crystal; symmetry; case; method; result
rhombohedral LaAlO₃; R-3c; (0001) biaxial strain, ε = -0.5%; PET-OMat-S (machine-learned potential); "E(ε) − E(0) 0.720 meV per atom; mean biaxial stress (tension positive) -2.093 GPa"
2H-SnS2; P-3m1; +0.5% biaxial strain in the (0001) plane; PET-MAD-S 1.6+D3(BJ) (machine-learned potential); "E(ε) − E(0) 0.590 meV per atom; mean biaxial stress (tension positive) 0.820 GPa"
face-centered cubic Pd; -; (001) in-plane biaxial strain of +2.25%, no out-of-plane cell relaxation; PET-MAD-S 1.6 (machine-learned potential); "E(ε) − E(0) 15.43 meV per atom; mean biaxial stress (tension positive) 6.953 GPa"
ordered Sn₀.₅Ge₀.₅S₀.₅Se₀.₅; R3m; (0001) biaxial strain, ε = +3%; PET-OMat-S (machine-learned potential); "E(ε) − E(0) 8.079 meV per atom; mean biaxial stress (tension positive) 1.761 GPa"
tetragonal rutile SnO₂; -; (001) in-plane biaxial strain of -2.4%, no out-of-plane cell relaxation; rigid-ion Morse (force field); "E(ε) − E(0) 22.52 meV per atom; mean biaxial stress (tension positive) -13.34 GPa"
SnSi₅; I-4m2; (001) biaxial strain, ε = +3%; LAK; "E(ε) − E(0) 19.60 meV per atom; mean biaxial stress (tension positive) 4.444 GPa"
zinc-blende ZnSe; F-43m; +2% biaxial strain in the (111) plane; PET-OMat-S+D3(BJ) (machine-learned potential); "E(ε) − E(0) 7.076 meV per atom; mean biaxial stress (tension positive) 2.409 GPa"
zinc-blende BeSe; -; +0.75% uniaxial strain parallel to [111]; DFT (PBEsol); "E(ε) − E(0) 0.431 meV per atom; stress along the uniaxial loading direction (positive for tension) 1.163 GPa"
face-centered cubic Ir; -; (001) biaxial strain, ε = +1.5%; MEAM (force field); "E(ε) − E(0) 12.01 meV per atom; mean biaxial stress (tension positive) 8.810 GPa"
zinc-blende BP; -; -1% uniaxial strain parallel to [111]; PBE+D3(BJ); "E(ε) − E(0) 1.578 meV per atom; stress along the uniaxial loading direction (positive for tension) -4.329 GPa"
SrAlSiH; P3m1; (0001) biaxial strain, ε = -2.25%; PBEsol+D3(BJ); "E(ε) − E(0) 10.89 meV per atom; mean biaxial stress (tension positive) -4.489 GPa"
B2 CoAl; Pm-3m; +0.8% biaxial strain in the (001) plane; PET-OMat-S (machine-learned potential); "E(ε) − E(0) 1.168 meV per atom; mean biaxial stress (tension positive) 2.049 GPa"
wurtzite ZnO; P6₃mc; (0001) biaxial strain, ε = +3.6%; SevenNet-l3i5 (machine-learned potential); "E(ε) − E(0) 19.37 meV per atom; mean biaxial stress (tension positive) 6.704 GPa"
Li2PdO2; Immm; -2.25% uniaxial strain along [010]; DFT (PBE); "E(ε) − E(0) 2.168 meV per atom; stress along the uniaxial loading direction (positive for tension) -2.884 GPa"
NaN3; R-3m; -0.8% biaxial strain in the (0001) plane; PET-OMAD-S (machine-learned potential); "E(ε) − E(0) 0.173 meV per atom; mean biaxial stress (tension positive) -0.228 GPa"
AlBP₂; P-4m2; (110) biaxial strain, ε = -2.25%; PET-OMat-S (machine-learned potential); "E(ε) − E(0) 10.90 meV per atom; mean biaxial stress (tension positive) -4.930 GPa"